First-principles data

Calculations on Ni/Rh(111) (single adatom, 3% biaxial tensile strain) with GGA-PBEsol yield a shortest interatomic distance to Rh at the equilibrium adsorption site (lowest in energy) of 2.33 Å, a vertical distance above the outermost atom of the clean surface, at the minimum-energy site of 1.54 Å, a net Bader charge at the lowest-energy adsorption site of 0.15 e, a magnitude of the adatom's Hirshfeld magnetic moment (spin only) at the lowest-energy site of 0.56 μ_B and a hcp-hollow energy minus fcc-hollow energy of -0.112 eV.